Computed values

- h-barium titanate: HSE06 calculated minimum direct band gap 3.32 eV, calculated band gap in the presence of spin-orbit coupling 3.31 eV; vs experiment: BaTiO3 (P4mm): band gap = 3.4 eV (bulk); BaTiO3 (tetragonal, P4mm): smallest direct gap = 3.05 eV (single crystal, 298 K, from k^2 extrapolation, optical absorption edge)
- CsScTe4 (I4_1/a): r2SCAN+rVV10 volume per atom 41.4 Å3/atom
- TaPt3 (Pmmn), (001) surface, slab: large: BEEF-vdW, on RPBE's structures adsorption energy ΔE_C calculated with the BEEF-vdW functional 2.62 eV, adsorption energy ΔE_O calculated with the BEEF-vdW functional -0.23 eV, BEEF-vdW adsorption energy difference (C minus O) 2.85 eV
- Zr6ZnSb (Fm-3m): r2SCAN+rVV10 density ρ 7.25 g/cc, energy relative to competing phases 63 meV per atom, cohesive energy 5.38 eV atom⁻¹, total DOS at the Fermi energy 0.75 per eV per atom
- orthorhombic beryllium silicon nitride: r2SCAN E_f -1.40 eV atom⁻¹
- GaSbO3 (Pnma), element: Sb: r2SCAN span of antimony-121 isomer shifts δ over all sites 0.00 mm/s, ¹²¹Sb quadrupole coupling constant 13.40 mm/s
- Sc2InS4 (Fd-3m): r2SCAN shear modulus 21 GPa, modulus of elasticity 57 GPa
- YCoC (P4_2/mmc): r2SCAN volume per atom 15.3 Å3/atom
- Ni5Zn8 (I-43m), (310) surface, no spin: r2SCAN work function φ 4.39 eV
- Cs2TiTe3 (Cmcm): r2SCAN+rVV10 magnetic moment 0.00 μB per atom
- InSiSe3 (R-3): r2SCAN+rVV10 magnetic moment 0.00 μB per atom
- MgMnW3N5 (R3m): r2SCAN density ρ 11.66 g/cc, energy relative to competing phases 69 meV per atom, cohesive energy 5.99 eV atom⁻¹, total DOS at the Fermi energy 0.14 per eV per atom